DD-r2SCANH with spin-orbit coupling gives CsLaZnTe3 in Cmcm a calculated bandgap of 2.5 eV. In the lab, it shows a band gap of 2.12 eV (orthorhombic, approximate). HSE06 predicts that SrNb2O4 in #57 has a calculated minimum direct band gap of 2.26 eV.